Calculated properties

monoclinic Cd<sub>2</sub>K<sub>2</sub>SSe<sub>2</sub> (space group C2/m) | r2SCAN meta-GGA | formation energy per atom -1.1 eV atom⁻¹
rhombohedral AsCl<sub>6</sub>Li<sub>2</sub>Rb (space group R-3) | r2SCAN meta-GGA | formation energy per atom -1.6 eV atom⁻¹
trigonal Br<sub>6</sub>Cs<sub>2</sub>IrLi (space group P-3m1) | rSCAN (remark: doubtful: it includes the strain energy of another functional's geometry) | formation energy per atom -1.5 eV atom⁻¹
monoclinic Au<sub>2</sub>Sn<sub>2</sub>Sr (space group P2<sub>1</sub>/m) | rev-vdW-DF2 (remark: doubtful: it includes the strain energy of another functional's geometry) | formation energy per atom -0.6 eV atom⁻¹
rhombohedral BaCa<sub>2</sub>Mg<sub>2</sub>Sn<sub>2</sub> (space group R-3m) | mBEEF (remark: doubtful: it includes the strain energy of another functional's geometry) | formation energy per atom -0.5 eV atom⁻¹
Zn3N2 (space group Ia-3) | HSE06 hybrid DFT (remark: doubtful: it includes the strain energy of another functional's geometry) | formation energy per atom 0.1 eV atom⁻¹; vs measured: formation enthalpy -22.2 kJ/mol (cubic D5_3 type, 298 K)
monoclinic Pb<sub>3</sub>SSe<sub>3</sub>Sn (space group Cm) | HSE06 hybrid DFT | formation energy per atom -0.5 eV atom⁻¹
trigonal HfNbS<sub>6</sub>Sn (space group P312), 2D sheet, 1-layer slab | HSE06+D3(BJ) (remark: doubtful: it includes the strain energy of another functional's geometry) | formation energy per atom -1.0 eV atom⁻¹
orthorhombic Al<sub>2</sub>MgTe<sub>4</sub> (space group Ama2) | PET-OMAD-S (machine-learned potential) | formation energy per atom -0.5 eV atom⁻¹
Mg2Au3Ag4 (space group C2/m) | HSE06 hybrid DFT (remark: doubtful: it includes the strain energy of another functional's geometry) | formation energy per atom -0.3 eV atom⁻¹
NaPoSe2 (space group I41/amd) | HSE06 hybrid DFT (remark: doubtful: it includes the strain energy of another functional's geometry) | formation energy per atom -0.5 eV atom⁻¹
orthorhombic C<sub>4</sub>OTi<sub>5</sub> (space group Immm) | SevenNet-l3i5 (machine-learned potential) | formation energy per atom -1.3 eV atom⁻¹
hexagonal B<sub>3</sub>Ir<sub>2</sub> (space group P6<sub>3</sub>/mmc) | DFT-LDA (remark: doubtful: it includes the strain energy of another functional's geometry) | formation energy per atom -0.1 eV atom⁻¹
orthorhombic N<sub>4</sub>Nb<sub>2</sub>VZr (space group Pmm2) | AM05 (remark: doubtful: it includes the strain energy of another functional's geometry) | formation energy per atom -1.5 eV atom⁻¹
rhombohedral BaGaIrSr (space group R3m) | MS1 (remark: doubtful: it includes the strain energy of another functional's geometry) | formation energy per atom -0.4 eV atom⁻¹
monoclinic GaN<sub>6</sub>ScY<sub>4</sub> (space group C2/m) | PET-MAD-S 1.6 (machine-learned potential) | formation energy per atom -1.6 eV atom⁻¹
rhombohedral Al<sub>3</sub>Mo<sub>2</sub>V<sub>2</sub> (space group R-3m) | HSE06 hybrid DFT (remark: doubtful: it includes the strain energy of another functional's geometry) | formation energy per atom -0.3 eV atom⁻¹
tetragonal GaNi<sub>2</sub>Si (space group P4/mmm) | HSE06 hybrid DFT (remark: doubtful: it includes the strain energy of another functional's geometry) | formation energy per atom -0.5 eV atom⁻¹
triclinic Ag<sub>4</sub>AlGa<sub>3</sub>Te<sub>12</sub>Zn<sub>4</sub> (space group P1) | HSE06 hybrid DFT | formation energy per atom -0.5 eV atom⁻¹
cubic MgPd<sub>2</sub>Zr (space group Fm-3m) | DFT (PBEsol) | formation energy per atom -0.7 eV atom⁻¹
tetragonal MoNi<sub>8</sub>V (space group P4/m) | OFR2 | formation energy per atom -0.1 eV atom⁻¹
Mn3Fe6Co4Ni2 (space group P-1) | PET-OMat-S (machine-learned potential) | formation energy per atom 0.0 eV atom⁻¹
tetragonal BaGe<sub>2</sub>Sn<sub>2</sub> (space group I4/mmm) | HSE06 hybrid DFT (remark: doubtful: it includes the strain energy of another functional's geometry) | formation energy per atom -0.2 eV atom⁻¹
SrRuNiO6 (space group P312) | DFT (PBEsol) | formation energy per atom -1.4 eV atom⁻¹